First-principles data

[PBE0-D3(BJ)//ωB97X-D3(BJ)] formation of Y(N(CH3)2)Cl2 and SiH3Cl from YCl3 and SiH3N(CH3)2 by gas-phase ligand exchange (remark: not checked against measurements): ΔH_rxn at 298 K = 62.4 kJ mol⁻¹
[PW6B95-D3(BJ)//ωB97X-D3(BJ)] gas-phase ligand-exchange reaction VOCl3 + AlH(CH3)2 → VH(O)Cl2 + Al(CH3)2Cl (remark: not checked against measurements): ΔH_rxn at 298 K = -38.5 kJ mol⁻¹
[ωB97M-V//ωB97X-D3(BJ)] the gas-phase reaction Ru(cyclo[CHCHCHCHN])(EtCp) + Si(OH)3(Si(OH)3) → Ru(cyclo[CHCHCHCHN])(Si(OH)3) + Si(OH)3(cyclo[C(CH2CH3)CHCHCHCH]), second reactant: a molecular model of an oxygen vacancy, which is an Si-Si bond; surface modeled: silica (remark: not checked against measurements; the new group bends back onto the metal, which a surface may not allow): ΔH_rxn at 298 K = 281.0 kJ mol⁻¹, Gibbs free energy of the products relative to the reactants at 100 °C and 1 bar = 275.2 kJ mol⁻¹, Gibbs free energy of the products relative to the reactants at 200 °C and 1 bar = 273.5 kJ mol⁻¹, Gibbs free energy of the products relative to the reactants at 300 °C and 1 bar = 271.8 kJ mol⁻¹, Gibbs free energy of the products relative to the reactants at 400 °C and 1 bar = 270.1 kJ mol⁻¹
[PW6B95-D3(BJ)//ωB97X-D3(BJ)] gas-phase reaction Hf(N(CH3)2)3Cp + cyclo[NHSiH2NHSiH2] → Hf(NHSiH2NHSiH2(cyclo[CHCHCHCHCH]))(N(CH3)2)3, second reactant: a molecular model of a silazane ring of two Si; surface modeled: silicon nitride (remark: not checked against measurements; the new group bends back onto the metal, which a surface may not allow; a structure keeps a stray imaginary mode): ΔH_rxn at 298 K = -5.7 kJ mol⁻¹
[PW6B95-D3(BJ)//ωB97X-D3(BJ)] abstraction reaction SiCl(CH3)3 + NH2 → SiCl(CH2)(CH3)2 + NH3 in the gas phase: ΔH_rxn at 298 K = -20.7 kJ mol⁻¹
[r²SCAN-D4//ωB97X-D3(BJ)] abstraction reaction GeH4 + NH2 → GeH3 + NH3 in the gas phase: ΔH_rxn at 298 K = -83.5 kJ mol⁻¹
[ωB97M-V//ωB97X-D3(BJ)] gas-phase ligand-exchange reaction WH3F3 + AlH3 → WH4F2 + AlH2F (remark: not checked against measurements): ΔH_rxn at 298 K = -64.5 kJ mol⁻¹, Gibbs free energy of the products relative to the reactants at 100 °C and 1 bar = -66.7 kJ mol⁻¹, Gibbs free energy of the products relative to the reactants at 200 °C and 1 bar = -67.2 kJ mol⁻¹, Gibbs free energy of the products relative to the reactants at 300 °C and 1 bar = -67.7 kJ mol⁻¹, Gibbs free energy of the products relative to the reactants at 400 °C and 1 bar = -68.1 kJ mol⁻¹
[PBE0-D3(BJ)//ωB97X-D3(BJ)] the gas-phase protolysis Mo(OH)3Cl + H2O → Mo(OH)4 + HCl (remark: the same calculation in ωB97M-V missed its lab check on transition metals' reaction enthalpies): ΔH_rxn at 298 K = 75.9 kJ mol⁻¹
[r²SCAN-D4//ωB97X-D3(BJ)] vapor-phase conversion of CuCl into CuHBrCl via HBr oxidative addition (remark: the same calculation in ωB97M-V missed its lab check on transition metals' reaction enthalpies; a species has a lower, rearranged form; a species is a high-lying triplet, not what would really form): ΔH_rxn at 298 K = 96.4 kJ mol⁻¹
[CCSD(T)//ωB97X-D3(BJ)] gas-phase proton-transfer reaction GeH2(OH)2 + H2O → GeH(OH)3 + H2: ΔH_rxn at 298 K = -41.4 kJ mol⁻¹
[PW6B95-D3(BJ)//ωB97X-D3(BJ)] gas-phase proton-transfer reaction TiCl3F + HF → TiCl2F2 + HCl (remark: the same calculation in ωB97M-V missed its lab check on transition metals' reaction enthalpies): ΔH_rxn at 298 K = -22.9 kJ mol⁻¹
[PBE0-D3(BJ)//ωB97X-D3(BJ)] gas-phase proton-transfer reaction Sn(OH)Cl3 + H2O → Sn(OH)2Cl2 + HCl: ΔH_rxn at 298 K = 57.7 kJ mol⁻¹